DFT results

We ran DFT-r2SCAN on Ge-site Se impurity at the 90-degree Shockley partial dislocation in Ge in No. 227 (Burgers vector 1/6⟨112⟩, line along ⟨110⟩, glide plane (111), core structure: glide set, with the double-period reconstruction, one defect per 16.1 Å of line) and found that its distance between Se and its closest neighboring atom at the core, charge 0 is 2.51 Å, its Löwdin atomic charge of Se at the dislocation core (defect charge state 0) is 0.00 e, its separation between the most favourable binding site and the centre of the dislocation core in charge state 0 is 0.8 Å and its Voronoi excess volume, before segregation, of its most favourable core site at charge 0 is 1.5 %. We ran DFT-PBEsol on Zn randomly substituted for Al in Al2Cu in No. 140 (Al-site fraction 18%, overall site fraction 11.9/100) and found that its smallest nearest-neighbour separation between zinc atoms is 2.67 Å, its closest Zn···Cu contact is 2.52 Å, its closest Zn···Al contact is 2.64 Å, its smallest nearest-neighbour separation between copper atoms is 2.35 Å, its closest Cu···Al contact is 2.51 Å and its smallest nearest-neighbour separation between aluminum atoms is 2.69 Å. When an O atom (bonded to 2 In and 2 Zn; 3.01 Å from the defect) at an O vacancy holding one H (charge -1; as H on metal; the missing O was bonded to 2 In and 2 Zn; nearest metals Zn at 1.8 Å, In at 1.8 Å, Zn at 2.3 Å, In at 2.3 Å and Zn at 3.3 Å) in a-InZnO (In:Zn = 2:1) is calculated with LAK on r²SCAN geometries (remark: such values missed their lab check; a learned potential made the glass; the structure isn't a minimum in HSE06; it may ionize in a larger cell; metals trap two of the electrons, and in HSE06 such forms are almost never as stable as charge +1), the ¹⁷O C_Q is 2.51 MHz. We ran r²SCAN+rVV10 on rescaled r²SCAN geometries on C migration by the interstitial mechanism in TiB2 in P6/mmm (remark: not checked against measurements; one hop wasn't confirmed by a DFT saddle, so a barrier may be higher; reaching this path from the most stable site may cost more) and found that its migration energy E_m within the (001) plane excluding ZPE is 0.13 eV and its energy barrier to diffusion parallel to the (001) plane with zero-point vibrational energy from r2SCAN is 0.07 eV. We ran HSE06 on r²SCAN geometries on an In atom (bonded to 5 O; to 6 O without the defect; 3.38 Å from the defect) at interstitial H (charge -1; as a hydroxyl; nearest metals In at 2.3 Å, In at 2.4 Å, In at 2.7 Å, In at 2.9 Å and In at 2.9 Å) in a-InGaO (In:Ga = 3:1) (remark: such values missed their lab check, which had only other elements; a learned potential made the glass; metals trap two of the electrons, and in HSE06 such forms are almost never as stable as charge +1) and found that its indium-115 quadrupolar coupling C_Q is 197 MHz. When the gas-phase reaction Rh(Me-amd)3 + NH3 → Rh(NH2)(Me-amd)2 + HMe-amd (Me-amd: N,N'-dimethylacetamidinato) is calculated with transition-state theory on ωB97M(2)//PBE0-D3(BJ) (remark: not checked against measurements; the saddle lies below the separated products; the reactants first form a complex; the barrier from the reactants' complex may be much higher), the log10 k_eff (s⁻¹) per molecule at 100 Pa co-reactant pressure and 300 °C is -2.3 and the log10 k_eff (s⁻¹) per molecule at 100 Pa co-reactant pressure and 400 °C is -0.6. We ran DFT-r2SCAN on an In atom (bonded to 6 O at 2.04 to 2.63 Å) in a-InGaZnO (In:Ga:Zn = 2:3:1) (quenched structure 4, no defects) (remark: such values missed their lab check, which had only other elements; a learned potential made the glass) and found that its indium-115 quadrupolar coupling C_Q is -234 MHz and its asymmetry parameter of the nuclear quadrupole interaction is 0.48. When an O atom (neighbours In at 2.07 Å (which has 6 O), In at 2.16 Å (6 O), In at 2.19 Å (6 O), In at 2.28 Å (7 O)) in amorphous-phase In2O3 (no defects, quench #6, broadening = 1 eV, energy calibrated to expt. ZnO peak) is calculated with r²SCAN with half a core hole (remark: such values missed their lab check; a learned potential made the glass), the photon energy at which the O K-edge absorption cross section first reaches 0.25 Mb is 531.96 eV, the center of mass of the O K-edge XAS spectrum between 528 and 548 eV is 538.49 eV, the energy of the 1st of 2 peaks in the oxygen K-edge X-ray absorption spectrum is 533.9 eV and the E_peak (O K-edge XAS, 2nd of 2 peaks) is 539.3 eV. When the reaction O-H* + GeCl4 + H2O → O-GeCl3* + HCl + H2O (first ligand exchange) on α-cristobalite SiO2(101) with 4.9 single silanols per nm² (1.63 nm² cell) is calculated with RPBE//r²SCAN+rVV10 (remark: not checked against measurements), the pre-reaction co-adsorption energy of both molecules, negative if bound is -0.10 eV, the ΔE_rxn (separated reactants → separated products) is 0.42 eV, the reaction energy from separated reactants to separated products at the most favorable site found is 0.46 eV, the net energy change for adsorption plus surface reaction, starting from separated reactants and excluding product desorption is 0.61 eV and the desorption energy for both volatile products is -0.20 eV. When a 5-atom Zn cluster on Ir(111) (lowest form found, unreacted with the surface) is calculated with RPBE (remark: the same calculation in r2SCAN+rVV10 missed its lab check; a larger cell may hold a lower, longer shape), the ΔE for detaching one adatom to infinite separation on the surface is 0.18 eV. We ran ωB97M-V/SMD//B3LYP-D4 on NH3-assisted hydrolysis of the Si–N bond in the SiCN cluster model Si(CH3)2(NH2)-NHSiH3 in aqueous solution (with 3 extra explicit water molecules and 1 M etchant, via an associative route) (remark: this method missed its lab check; ωB97M-V's Si-N barriers are far below those from measured etch rates) and found that its Gibbs free energy of activation ΔG‡ at 25 °C for the greatest climb from the reactants or any previously reached minimum is 88.0 kJ mol⁻¹, its log10(k_Eyring/s⁻¹) per bond at 25 °C with 1 mol/L etchant is -2.6 and its log10 of the dilute-limit bimolecular TST rate constant per bond in M⁻¹ s⁻¹ at 25 °C is -2.6. We ran ωB97M-V/C-PCM//B3LYP-D4 on Zn-Se bond oxidation in an aqueous medium with Br2 as the oxidizing agent (ZnSe represented by a Zn(OH)(H2O)2-SeH cluster) (1 M etchant, +3 explicit H2O, multi-step oxidation) (remark: this method missed its lab check; the metal has fewer neighbors than in many solids, so may react far more easily than its film; the metal may hold too few waters; ωB97M-V's barriers on metals are below measured ones) and found that its Gibbs free energy of activation ΔG‡ at 25 °C for the greatest climb from the reactants or any previously reached minimum is 3.1 kJ mol⁻¹ and its log10(k_Eyring/s⁻¹) per bond at 25 °C with 1 mol/L etchant is 12.3. We ran r²SCAN molecular dynamics on a recoil event initiated on the antimony sublattice of GaSb in No. 216 (T = 0 K, 144 atoms, CN = 4 (Ga), initial velocity along [1 0.08 0.09], 55° off the PKA→bonded neighbor vector, impact parameter b = 1.6 Å to Ga 4.8 Å ahead) and found that its peak displacement of the struck atom (15.7 eV recoil) is 5.78 Å and its peak displacement of the struck atom (17.2 eV recoil) is 6.10 Å. When the solution-phase oxidation by HO2⁻ of the Ga–P linkage in Ga(OH)2(H2O)–PH2 (a cluster mimicking GaP, with water as solvent) (1 M etchant, +3 explicit H2O, multi-step oxidation) is calculated with LC-ωPBE-D3(BJ)/SMD//B3LYP-D4 (remark: this method missed its lab check; the change with temperature is unreliable; the metal has fewer neighbors than in many solids, so may react far more easily than its film; the metal may hold too few waters; ωB97M-V's barriers on metals are below measured ones), the log10(k_Eyring/s⁻¹) per bond at 80 °C with 1 mol/L etchant is -5.9. When an H atom (neighbours Zn at 1.63 Å (which has 3 O), Zn at 1.74 Å (3 O); nearest O at 2.55 and 2.71 Å) at an O vacancy holding one H (charge -1; as H on metal; the missing O was bonded to 1 Ga and 3 Zn; nearest metals Zn at 1.7 Å, Zn at 1.9 Å, Ga at 2.2 Å, Zn at 2.6 Å and Ga at 3.2 Å) in a-GaZnO (Ga:Zn = 1:1) is calculated with LAK on r²SCAN geometries (remark: such values missed their lab check, which had only other elements; a learned potential made the glass; metals trap two of the electrons), the ²H C_Q is 0.077 MHz and the asymmetry parameter of the nuclear quadrupole interaction is 0.17. We ran DFT-HSE06 on V_Si near the Si4O5N2/Si(001) interface (7.7 Å from interface 1 into the Si, bonded to 4 Si atoms) (remark: one site in one model) and found that its net spin moment, q = -1 is 1 μB, its minimum silicon–silicon separation across the vacancy in the -1 charge state is 2.70 Å and its maximum Hirshfeld spin moment on a single atom (Si), charge state -1 is 0.24 μB.